DFT results

| Crystal | Symmetry | Functional | Volume [Å3/atom] |
|---|---|---|---|
| MoZn3 | Pm-3m, no. 221 | DFT (r2SCAN) | 14.0 |
| CsTmW2O8 | C2/c, no. 15 | hybrid DFT (HSE06) | 13.6 |